We ran DFT-HSE06 on Co4Ga3Ge in P4/mmm (+1% uniaxial strain along [110]) and found that its average DOS within approximately ±0.2 eV of the Fermi level is 0.323 states/eV per atom, its electron spin polarization in an energy window around E_F is -17.82 % and its max. atomic spin moment m_s is 1.087 Bohr magnetons.
When NbMo4 in R-3m is calculated with DFT-PBEsol, the average DOS within approximately ±0.2 eV of the Fermi level is 0.487 states/eV per atom, the isotropic shear modulus μ (Hill approximation) is 118.4 GPa, the Hill-averaged Young's modulus is 308.7 GPa, the C11 is 411.9 GPa, the C12 is 174.8 GPa and the C13 is 196.6 GPa.